compound  space group  system  functional  result
vanadium tungsten tantalum carbide (VWTaC₃)  No. 156  -  PBEsol+DMFT  largest screened d-shell local moment in the paramagnetic phase 0.204 μ_B; highest instantaneous on-site magnetic moment of the d electrons 1.773 μ_B
Ti-Pt-Ni-Zn compound TiPtNiZn  No. 119  (100) surface, 3.8 Å thick film  PBEsol+DMFT  largest screened d-shell local moment in the paramagnetic phase 0.167 μ_B; highest instantaneous on-site magnetic moment of the d electrons 1.641 μ_B; quasiparticle mass enhancement 1.184
calcium magnesium vanadium oxide (CaMg₆VO₈)  No. 123  neutral vanadium-on-Mg antisite (site 2 of 3), 32-atom supercell  PBEsol+DMFT  largest screened d-shell local moment in the paramagnetic phase 2.931 μ_B; highest instantaneous on-site magnetic moment of the d electrons 3.000 μ_B
manganese hafnium arsenide (MnHfAs₂)  No. 164  -  PBEsol+DMFT  largest screened d-shell local moment in the paramagnetic phase 3.704 μ_B; highest instantaneous on-site magnetic moment of the d electrons 3.837 μ_B
tungsten molybdenum vanadium sulfide (W₂MoVS₈)  No. 44  P at the S position (site 3 of 4), substituted fraction x = 1/16  PBEsol+DMFT  largest screened d-shell local moment in the paramagnetic phase 0.281 μ_B; highest instantaneous on-site magnetic moment of the d electrons 1.793 μ_B
rubidium palladium hydride (Rb₂PdH₆)  No. 225  Cs at the Rb position, substituted fraction x = 1/8  PBEsol+DMFT  largest screened d-shell local moment in the paramagnetic phase 0.000 μ_B; highest instantaneous on-site magnetic moment of the d electrons 0.836 μ_B
CsVS3  P-1  -  PBEsol+DMFT  largest screened d-shell local moment in the paramagnetic phase 0.602 μ_B; highest instantaneous on-site magnetic moment of the d electrons 1.838 μ_B; quasiparticle mass enhancement 1.813
Fe5AgGe2  Pn-3m  far pair  PBEsol+DMFT  largest screened d-shell local moment in the paramagnetic phase 2.503 μ_B; highest instantaneous on-site magnetic moment of the d electrons 2.704 μ_B
Ru-Co compound Ru₂Co₃  -  film with its surfaces parallel to the (100) planes, ≈11-Å-thick layer, film plane {211} in the underlying cubic frame, outermost Ru exchanged for Ag  PBEsol+DMFT  largest screened d-shell local moment in the paramagnetic phase 0.798 μ_B; highest instantaneous on-site magnetic moment of the d electrons 1.652 μ_B; quasiparticle mass enhancement 1.942
BaNiSb  P213  (001) surface, 3.4 Å film  PBEsol+DMFT  largest screened d-shell local moment in the paramagnetic phase 0.803 μ_B; highest instantaneous on-site magnetic moment of the d electrons 1.003 μ_B
T′-La2CuO4  I4/mmm  -  PBEsol+DMFT  largest screened d-shell local moment in the paramagnetic phase 0.166 μ_B; highest instantaneous on-site magnetic moment of the d electrons 0.742 μ_B
Sc-Co-Ga compound Sc₃Co₂Ga  No. 123  neutral Sc-site vacancy (13-fold site), 24-atom supercell  PBEsol+DMFT  largest screened d-shell local moment in the paramagnetic phase 0.260 μ_B; highest instantaneous on-site magnetic moment of the d electrons 1.441 μ_B
Co-Ni-Al compound CoNi₂Al₄  No. 166  Fe at the Ni position, substituted fraction x = 1/8  PBEsol+DMFT  largest screened d-shell local moment in the paramagnetic phase 0.282 μ_B; highest instantaneous on-site magnetic moment of the d electrons 1.653 μ_B
zinc copper nickel selenide (Zn₂Cu₃NiSe₈)  No. 44  -  PBEsol+DMFT  largest screened d-shell local moment in the paramagnetic phase 0.180 μ_B; highest instantaneous on-site magnetic moment of the d electrons 1.131 μ_B; quasiparticle mass enhancement 1.088
calcium nickel oxide (CaNiO₃)  No. 140  (100) surface, 10.1 Å thick film  PBEsol+DMFT  largest screened d-shell local moment in the paramagnetic phase 0.149 μ_B; highest instantaneous on-site magnetic moment of the d electrons 1.268 μ_B; quasiparticle mass enhancement 1.204
La-Ru-Sn compound La₅Ru₂Sn  No. 69  -  PBEsol+DMFT  largest screened d-shell local moment in the paramagnetic phase 0.058 μ_B; highest instantaneous on-site magnetic moment of the d electrons 1.502 μ_B
AuCoF6  -  sheet  PBEsol+DMFT  largest screened d-shell local moment in the paramagnetic phase 3.788 μ_B; highest instantaneous on-site magnetic moment of the d electrons 3.815 μ_B
Ta-Rh compound Ta₄Rh  No. 87  (110) surface, 5.0 Å thick film  PBEsol+DMFT  largest screened d-shell local moment in the paramagnetic phase 0.104 μ_B; highest instantaneous on-site magnetic moment of the d electrons 1.253 μ_B; quasiparticle mass enhancement 1.024
cesium copper fluoride (CsCuF₃)  No. 127  -  PBEsol+DMFT  largest screened d-shell local moment in the paramagnetic phase 0.963 μ_B; highest instantaneous on-site magnetic moment of the d electrons 0.985 μ_B
yttrium iron germanide (YFeGe)  No. 139  (100) surface, 4.0 Å thick film  PBEsol+DMFT  largest screened d-shell local moment in the paramagnetic phase 1.677 μ_B; highest instantaneous on-site magnetic moment of the d electrons 2.290 μ_B; quasiparticle mass enhancement 2.147
Pt-Pd compound Pt₃Pd₅  No. 166  -  PBEsol+DMFT  largest screened d-shell local moment in the paramagnetic phase 0.104 μ_B; highest instantaneous on-site magnetic moment of the d electrons 0.748 μ_B
YNb2O6  C2/m  -  PBEsol+DMFT  largest screened d-shell local moment in the paramagnetic phase 0.320 μ_B; highest instantaneous on-site magnetic moment of the d electrons 1.419 μ_B; quasiparticle mass enhancement 1.493
L10 CoPt  P4/mmm  -  PBEsol+DMFT  largest screened d-shell local moment in the paramagnetic phase 1.413 μ_B; highest instantaneous on-site magnetic moment of the d electrons 1.850 μ_B
LaMo₂Si₂C  No. 123  N at the C position, N doping level: 25%  PBEsol+DMFT  largest screened d-shell local moment in the paramagnetic phase 0.184 μ_B; highest instantaneous on-site magnetic moment of the d electrons 1.742 μ_B